DFT results

Crystal	Case	Method	Remark	Log10 of the rate constant of crossing the barrier in s⁻¹ (from the adsorbed state, 25 °C)	Log10 of the rate constant of crossing the barrier in s⁻¹ (from the adsorbed state, 250 °C)	Log10 of the rate constant of crossing the barrier in s⁻¹ (from the adsorbed state, 600 °C)
β-Si3N4(0001) with 6.0 NH2 and 6.0 NH per nm²	etch step (*N)Si(OH)3 + H2O(g) + H2O(g) → *NH + H2O(g) + Si(OH)4(g) (H2O breaking the last Si-N back bond, with a second H2O as the proton's relay; once the site has reacted with 2 H2O), 1.50 nm² cell	transition-state theory on RPBE//r2SCAN+rVV10	r2SCAN+rVV10 missed its lab check on barriers	-20.3	-6.1	1.5